{"compound": "L12 TaRh₃", "system": "substitutional Sr on the Ta site, 1 of 8 replaced", "method": "HSE06", "DOS near EF (about ±0.4 eV) [states/eV per atom]": 0.405}
{"compound": "La2Ni4AgP3", "space_group": "P-4m2", "system": "neutral Ni vacancy (site 1 of 3), 30-atom cell", "method": "r2SCAN", "DOS near EF (about ±0.4 eV) [states/eV per atom]": 0.498}
{"compound": "A15 V₃Au", "system": "substitutional Mo on the Au site, 1 of 8 replaced", "method": "MS1", "DOS near EF (about ±0.4 eV) [states/eV per atom]": 1.192}
{"compound": "FeSi", "space_group": "Pm-3m", "system": "Os substituting for Fe, 3.12% Os", "method": "r2SCAN+SOC", "remark": "doubtful", "DOS near EF (about ±0.4 eV) [states/eV per atom]": 0.392}
{"compound": "tetragonal La2 Sc1 Zn1", "space_group": "P4mm, #99", "system": "neutral Zn vacancy, 32-atom supercell", "method": "HSE06", "DOS near EF (about ±0.4 eV) [states/eV per atom]": 1.002}
{"compound": "monoclinic Pd7 Si2 Sr3", "space_group": "C2/m, #12", "system": "substitutional Ga on the Si site, 1 of 6 replaced", "method": "r2SCAN", "DOS near EF (about ±0.4 eV) [states/eV per atom]": 0.373}
{"compound": "Nb3V2Ru3", "space_group": "Amm2", "method": "r2SCAN", "DOS near EF (about ±0.4 eV) [states/eV per atom]": 0.862, "energy of mixing ΔE_mix (reference states: V₅Ru₃ and Nb₅Ru₃, both in space group Cmmm) [meV per atom]": 32.88}
{"compound": "triclinic C4 Ga1 V8", "space_group": "P1̄, #2", "system": "neutral C vacancy (site 1 of 2), 26-atom supercell", "method": "PBEsol", "DOS near EF (about ±0.4 eV) [states/eV per atom]": 0.789}
{"compound": "Hf4C3S", "space_group": "R-3m", "method": "r2SCAN", "DOS near EF (about ±0.4 eV) [states/eV per atom]": 0.305}
{"compound": "cubic Ag1 Ca1 Ga1 Mg1", "space_group": "F4̄3m, #216", "method": "LDA", "DOS near EF (about ±0.4 eV) [states/eV per atom]": 0.452}
{"compound": "hexagonal Hf2 Sb3 Sc3", "space_group": "P6₃/mcm, #193", "system": "substitutional Ge on the Sb site, 1 of 12 replaced", "method": "r2SCAN", "DOS near EF (about ±0.4 eV) [states/eV per atom]": 0.615}
{"compound": "trigonal Al1 Sn1 Ti6", "space_group": "P3̄m1, #164", "method": "vdW-DF3-opt1", "DOS near EF (about ±0.4 eV) [states/eV per atom]": 1.126}